| Crystal | Space group | Case | Functional | Remark | Result |
|---|---|---|---|---|---|
| Mn3Si2Al | Cmmm | in the Mn3Ga2Al lattice | r2SCAN+rVV10 | - | N(E) within ~0.2 eV of E_F 0.611 states/eV per atom; spin polarization around the Fermi energy 4.98 %; maximum atom-resolved spin moment 2.810 μ_B |
| Cs2SI4 | I4/mmm | - | r2SCAN | - | V/N 52.1 Å³ per atom |
| Zr3Cu2AuAl3 | P-62m | - | PBEsol | doubtful | bulk resistivity at room temperature 122.3 μΩ-cm |
| Sn2GeS2Se4 | P3m1 | - | rVV10 | - | V/N 24.7 Å³ per atom |